First-principles data

Sc8Rb3S12 (P2/m) was studied in DFT (r2SCAN), where its formation energy with respect to competing phases equals 28 meV per atom and its density of states at the Fermi level equals 0.30 per eV per atom.
Bi2CuO4 (P4/ncc) (ion: O, by: vacancy, directions: 3) was studied in r2SCAN+U (on a learned potential's structures, which DFT didn't relax again where its forces were small, with any size correction from that potential's own relaxations) (remark: here with no correction for the supercell's size), where its activation barrier for oxygen vacancy migration in three dimensions equals 0.68 eV.
The (113) surface of SrYZr8C3N7 (P2/m) was studied in DFT (r2SCAN), where its adsorption energy of intact NH3 (r²SCAN) equals -0.82 eV.
Within DFT (r2SCAN), Th3As5S (Pmmn) is found to have an average volume per atom of 23.7 Å3/atom.
Within DFT (r2SCAN), PbZrHf2B5 (P-6m2) is found to have a ΔHf of -0.89 eV per atom.
AgGePH3I2Br (Cc) was studied in hybrid DFT (HSE06), where its computed min. direct gap equals 2.65 eV and its mass per unit volume equals 3.55 g cm⁻³.
Nb4Ir4Sr7NaO24 (R3) was studied in DFT (r2SCAN), where its average volume per atom equals 12.5 Å3/atom.
Within DFT (r2SCAN), Mg5Pb5Ag8Li2S20 (I-4) is found to have a net spin moment of 0.00 μB per atom.